DFT results

Task: estimate the HSE06 hybrid DFT result for the Zr_Al–O_N pair in AlN (charge -1, spin 1/2, about Cs symmetry, nucleus: Al with 3 N at 1.93 to 1.96 Å, 2.7 Å from the atom with the most spin) (remark: the isotropic part lacks core polarization).
Answer: isotropic ²⁷Al HFCC -79.2 MHz and b(²⁷Al) = (A_∥ − A_iso)/2 -5.31 MHz

Task: estimate the PBEsol on HSE06 geometries result for the N_O–Ge_Al pair in alpha-Al₂O₃ in R3̄c, #167 (charge -1, spin 1/2, about C1 symmetry, nucleus: Al with 6 O at 1.84 to 2.00 Å, 3.42 Å from the atom with the most spin) (remark: this charge is never the stable one; the isotropic part lacks core polarization).
Answer: isotropic ²⁷Al HFCC 17.1 MHz and b(²⁷Al) = (A_∥ − A_iso)/2 1.20 MHz